{"compound": "reaction NiCp2* → Ni(Cp)* + (Cp)* on Ni/Si-terminated NiSi(111) precovered with 2.6 N(CH3)2 per nm²", "system": "supercell area of 1.54 nm²", "method": "r²SCAN+rVV10//rev-vdW-DF2", "remark": "the same calculation in rev-vdW-DF2 missed its lab check on clean surfaces' barriers; only an estimate, as no saddle converged; the clean surface's value is doubtful", "ΔΔE_TS (covered − clean, each vs. gas phase) [eV]": 0.50}
{"compound": "the reaction HCOOH* → HCOO* + H* on Rh(211) precovered with 1.7 acac per nm²", "system": "1.78 nm² cell, acac: acetylacetonate", "method": "r²SCAN+rVV10//rev-vdW-DF2", "remark": "the same calculation in rev-vdW-DF2 missed its lab check on clean surfaces' barriers; the slab's lower magnetic state isn't used; the clean surface's cell may differ in width", "ΔΔE_TS (covered − clean, each vs. gas phase) [eV]": 0.04}
{"compound": "(CH3)2NNH2(ads) → CH3N(CH2)NH2(ads) + H(ads) on Mo(110) at an O precoverage of 10.7 nm⁻²", "system": "supercell area of 1.12 nm²", "method": "rev-vdW-DF2", "remark": "this method missed its lab check on clean surfaces' barriers; the layer has a lower arrangement that the search missed; the barrier may be too high, as the path starts above the reactants' lowest state; the layer rearranges into a higher form than its reference, and a lower one may exist", "ΔΔE_TS (covered − clean, each vs. gas phase) [eV]": 0.91}
{"compound": "reaction Ru(Me-amd)2(CO)2* → Ru(Me-amd)(CO)2* + Me-amd* on Ru(10-15) precovered with 23.6 B per nm²", "system": "1.69 nm² cell, Me-amd: N,N'-dimethylacetamidinate", "method": "r²SCAN+rVV10//rev-vdW-DF2", "remark": "the same calculation in rev-vdW-DF2 missed its lab check on clean surfaces' barriers; the search may have missed a lower arrangement of the layer; the barrier may be too low, as DFT didn't follow the whole path; it binds differently on the clean surface; the clean surface's cell may differ in width", "ΔΔE_TS (covered − clean, each vs. gas phase) [eV]": 4.08}
{"compound": "reaction Ir(MeCp)(cod)* → Ir(MeCp)* + cod* on Ir(211) precovered with 7.7 NH per nm²", "system": "1.82 nm² cell, cod: 1,5-cyclooctadiene", "method": "optB88-vdW//rev-vdW-DF2", "remark": "the same calculation in rev-vdW-DF2 missed its lab check on clean surfaces' barriers; DFT didn't follow the whole path; it binds differently on the clean surface; the clean surface's value is doubtful", "ΔΔE_TS (covered − clean, each vs. gas phase) [eV]": 3.63}
{"compound": "SiHCl3(ads) → SiCl3(ads) + H(ads) on Mo3Si(110) (Si termination, F precoverage 14.8 nm⁻²)", "system": "supercell area of 1.35 nm²", "method": "RPBE//rev-vdW-DF2", "remark": "the layer has a lower arrangement that the search missed; the surface itself rearranges; counts from the reactant's rearranged layer; the top may be too high, as its layer is in a higher form than the reactant's; may include a further rebuilding of the surface; the barrier may be too low, as DFT didn't follow the whole path; it binds differently on the clean surface; the clean surface's value is doubtful", "ΔΔE_TS (covered − clean, each vs. gas phase) [eV]": 2.51}
{"compound": "the reaction Cu(iPr-amd)* + H* → Cu* + HiPr-amd* on Al-terminated θ-CuAl2(001) precovered with 16.4 H per nm²", "system": "1.83 nm² cell, HiPr-amd: N,N'-diisopropylacetamidine, iPr-amd: N,N'-diisopropylacetamidinate", "method": "RPBE//rev-vdW-DF2", "remark": "the barrier may be too high, as the path starts above the reactants' lowest state; the surface itself rearranges; the layer rearranges into a higher form than its reference, and a lower one may exist; may include a further rebuilding of the surface; the clean surface's value is doubtful; the barrier may be too low, as DFT didn't follow the whole path; the clean surface's cell may differ in width", "ΔΔE_TS (covered − clean, each vs. gas phase) [eV]": 1.42}
{"compound": "the reaction SiH2Cl2* → SiH2Cl* + Cl* on Si-terminated PtSi(011) (axes b < a < c) precovered with 5.1 F per nm²", "system": "1.58 nm² cell", "method": "optB88-vdW//rev-vdW-DF2", "remark": "the same calculation in rev-vdW-DF2 missed its lab check on clean surfaces' barriers; it binds differently on the clean surface", "ΔΔE_TS (covered − clean, each vs. gas phase) [eV]": 1.31}